Simulation summary

At the PET-OMAD-S (machine-learned potential) level, Hg2Cd3MgSe6 in P3m1, no. 156 shows a bulk elastic modulus of 50 GPa. According to HSE, Sn2PbO6 in Cm has a bulk elastic modulus of 129 GPa. At the MACE-MPA-0 (machine-learned potential) level, Ni2Rh3Ti2HfB in Amm2, no. 38 shows a bulk elastic modulus of 187 GPa. According to GGA-PBEsol, CuNiZrSi2 in I-4m2, no. 119 has a bulk elastic modulus of 174 GPa. At the GGA-PBEsol level, ScAl5N6 in P31m shows a bulk elastic modulus of 189 GPa. At the PET-OMat-S (machine-learned potential) level, TiNbCN in P2/m, no. 10 shows a bulk elastic modulus of 271 GPa. According to GGA-PBEsol, NiCuZnAl in F-43m has a bulk elastic modulus of 154 GPa. At the PET-OMat-S (machine-learned potential) level, PtCaGeSi2 in I4mm, no. 107 shows a bulk elastic modulus of 92 GPa.